Simulation summary

Within LAK on r2SCAN geometries, a Zn atom (bonded to 4 O; 3.44 Å from the defect) at an O vacancy holding one H (charge +1; as H on metal; the missing O was bonded to 1 In and 3 Zn; nearest metals Zn at 2.1 Å, Zn at 2.2 Å, Zn at 2.4 Å, In at 2.4 Å and Zn at 3.1 Å) in amorphous In-Zn oxide (In:Zn = 1:5) (remark: such values missed their lab check; a learned potential made the glass) is found to have a zinc-67 quadrupolar coupling C_Q of 30.0 MHz.

Within DFT-HSE06, the Ga–S complex (Ga_Al–S_N) in w-aluminum nitride (ground-state configuration in each charge state) (remark: not checked against measurements) is found to have a lowest principal elastic dipole moment at charge +1 and EF = Ev (positive sign: defect expands the lattice) of 14.6 eV, a middle eigenvalue of the elastic dipole tensor, charge state +1, EF at the valence band maximum (positive for lattice expansion) of 15.3 eV and a largest principal value of the elastic dipole tensor in charge state +1 with the Fermi level at the VBM (positive for lattice expansion) of 23.8 eV.

P diffusion along the coherent interface of Rh(111) with Ru(0001) (1:1 lattice match, 0° rotation, strains of -0.6% and -0.6% in Ru) was studied in DFT-r2SCAN (remark: this method missed its lab check; an idealized interface), where its energy of the segregated solute minus that at its most stable site in bulk Rh equals -0.03 eV.

A Zn atom (with a share of the trapped electrons; neighbours O at 1.98, 2.01 and 2.10 Å; nearest metal Ga at 2.50 Å; 1.64 Å from the defect) at an O vacancy with one H 2.2 Å away (charge -1; as H on metal; the missing O was bonded to 1 Ga and 2 Zn; the metals nearest to the vacant site are Zn at 1.6 Å, Ga at 1.7 Å, Zn at 1.7 Å, Zn at 2.7 Å and Zn at 3.3 Å) in InGaZnO₄ in the amorphous phase was studied in HSE06 ΔSCF on r2SCAN geometries (remark: not checked against measurements; a learned potential made the glass; it may ionize in a larger cell; metals trap two of the electrons, and in HSE06 such forms are almost never as stable as charge +1; without the cell's charged background, about 0.2 eV higher per unit of positive charge), where its Zn 2p BE shift vs. mean Zn BE of the defect-free film equals 0.02 eV.